DFT results

crystalline InGaZnO4 (R3m) at a substitutional Se doping level of 1.4×10²¹/cm³ (O-site fraction 2.78%), crystal with Ga and Zn in separate layers, periodic array of neutral dopants, site beside 1 Ga and 3 Zn, at the undoped r2SCAN lattice, site symmetry m, no spin-orbit coupling / HSE06 on r²SCAN geometries (remark: not checked against measurements; another form is close in energy, and other methods may prefer it) / number of delocalized host-band carriers per dopant atom: 0.00 / computed minimum filled-to-empty band gap E_gap of the doped material across the Brillouin-zone sampling points: 2.252 eV
Si3Ge (P-4m2) doped with nitrogen to 7.5×10²⁰ cm⁻³ (2.08% of the silicon sites), ordered alloy, periodic array of neutral dopants, site beside 4 Si, at the undoped r2SCAN lattice, site symmetry m, no spin-orbit coupling / HSE06 on r²SCAN geometries (remark: not checked against measurements; one dopant per cell can't show mixed charge states) / number of delocalized host-band carriers per dopant atom: 0.00
Sn-doped Ge (Fd-3m, 6.8×10²⁰ cm⁻³, 1.56 at.% substitutional Sn), periodic arrangement of neutral dopant atoms, undoped bulk r2SCAN cell dimensions, without spin-orbit coupling, E_CBM evaluated at L / LAK on r²SCAN geometries (remark: not checked against measurements) / number of delocalized host-band carriers per dopant atom: 0.00
Sn-substituted ZnO (P63mc, Zn-site dopant fraction 6.25%, dopant concentration 2.6×10²¹ cm⁻³), regularly spaced neutral dopants, constrained to the pristine r2SCAN cell, no SO coupling / LAK on r²SCAN geometries (remark: not checked against measurements; one dopant per cell can't show mixed charge states) / number of delocalized host-band carriers per dopant atom: 0.00
Se-substituted ZnO (P63mc, O-site dopant fraction 6.25%, dopant concentration 2.6×10²¹ cm⁻³), regularly spaced neutral dopants, constrained to the pristine r2SCAN cell, no SO coupling / r2SCAN (remark: not checked against measurements) / number of delocalized host-band carriers per dopant atom: 0.00
SnO2 (P42/mnm) heavily doped with Ti to 1.7×10²¹ cm⁻³ (6.25% substitution of Sn), regularly spaced neutral dopants, constrained to the pristine r2SCAN cell, no SO coupling / LAK on r²SCAN geometries (remark: not checked against measurements) / number of delocalized host-band carriers per dopant atom: 0.00
crystalline InGaZnO4 (R3m) at a substitutional Sr doping level of 3.1×10²¹/cm³ (Zn-site fraction 25%), crystal with separate Ga and Zn layers, neutral dopants in a periodic supercell, undoped r2SCAN lattice parameters, without SOC / TASK on r²SCAN geometries (remark: not checked against measurements) / number of delocalized host-band carriers per dopant atom: 0.00
crystalline InGaZnO4 (R3m) at a substitutional Tl doping level of 1.4×10²¹/cm³ (In-site fraction 11.1%), crystal with separate Ga and Zn layers, neutral dopants in a periodic supercell, undoped r2SCAN lattice parameters, without SOC / HSE06 on r²SCAN geometries (remark: not checked against measurements) / number of delocalized host-band carriers per dopant atom: 0.00 / computed energy gap of the pure host crystal: 2.995 eV / computed minimum filled-to-empty band gap E_gap of the doped material across the Brillouin-zone sampling points: 2.854 eV
C-doped Si (Fd-3m, 7.7×10²⁰ cm⁻³, 1.56 at.% substitutional C), regularly spaced neutral dopants, constrained to the pristine r2SCAN cell, no SO coupling / LAK on r²SCAN geometries (remark: not checked against measurements) / number of delocalized host-band carriers per dopant atom: 0.00
crystalline InGaZnO4 (R3m) at a substitutional Tl doping level of 3.1×10²¹/cm³ (In-site fraction 25%), crystal with separate Ga and Zn layers, neutral dopants in a periodic supercell, undoped r2SCAN lattice parameters, without SOC / LAK on r²SCAN geometries (remark: not checked against measurements) / number of delocalized host-band carriers per dopant atom: 0.00
Sn-doped 4H-SiC (P6₃mc, 1.0×10²¹ cm⁻³, 2.08% of C sites substituted), neutral dopant in a periodic supercell, hexagonal site with 4 Si neighbors, undoped r2SCAN lattice parameters, 3m site symmetry, without SOC / TASK on r²SCAN geometries (remark: not checked against measurements; another form is close in energy, and other methods may prefer it) / number of delocalized host-band carriers per dopant atom: 0.00
Ca-substituted ZnO (P63mc, Zn-site dopant fraction 6.25%, dopant concentration 2.6×10²¹ cm⁻³), regularly spaced neutral dopants, constrained to the pristine r2SCAN cell, no SO coupling / r2SCAN (remark: not checked against measurements) / number of delocalized host-band carriers per dopant atom: 0.00
F-43m phase of GaAs with Al-for-Ga substitution at 6.25% of the Ga positions (doping level 1.4×10²¹ cm⁻³), regularly spaced neutral dopants, constrained to the pristine r2SCAN cell, no SO coupling / LAK on r²SCAN geometries (remark: not checked against measurements) / number of delocalized host-band carriers per dopant atom: 0.00
heavily doped InAs (F-43m) with 3.12% substitution of In by Tl ([Tl] = 5.6×10²⁰ cm⁻³), non-SOC calculation, ordered array of charge-neutral dopants, undoped r2SCAN+rVV10 cell parameters / TASK on r²SCAN geometries (remark: not checked against measurements) / number of delocalized host-band carriers per dopant atom: 0.00
4H-SiC (P63mc) with Al on 6.25% of the C sites (3.0×10²¹ cm⁻³), periodic array of neutral dopants, site beside 4 Si (hexagonal), at the undoped r2SCAN lattice, site symmetry 3m, no spin-orbit coupling / TASK on r²SCAN geometries (remark: not checked against measurements; another form is close in energy, and other methods may prefer it; one dopant per cell can't show mixed charge states) / number of delocalized host-band carriers per dopant atom: 0.00
heavily doped SiGe (F-43m) with 0.926% substitution of Ge by Sn ([Sn] = 2.2×10²⁰ cm⁻³), ordered alloy, periodically repeated neutral dopants, lattice constants fixed at the undoped r2SCAN values, no SOC / LAK on r²SCAN geometries (remark: not checked against measurements) / number of delocalized host-band carriers per dopant atom: 0.00